Computed values

* hexagonal GaN, N self-interstitial complexed with the N self-interstitial ($\mathrm{N_{i}}$–$\mathrm{N_{i}}$), q = 0, point group C1: PBEsol at r2SCAN's lattice shortest N–N bond length at the defect 1.244 Å
* rhombohedral LaAlO3 (R-3c), N on O's site next to N on O's site, charge +1, C1 symmetry: r²SCAN N–N bond length at the defect 1.408 Å, total spin magnetic moment 1 Bohr magnetons